First-principles data

Formula & Case & Method & IAO partial charge of In [e] & Average IAO charge per I ligand [e] & Mean q_IAO per H₂O ligand [e] & IAO partial charge of the most positively charged hydrogen atom [e] \\
\hline
[InI₂(H₂O)₄]⁺(aq) & S = 0 state in a distorted octahedral environment & ωB97M-V/SMD//B3LYP-D4 with no outer waters & 1.12 & -0.39 & 0.16 & 0.440 \\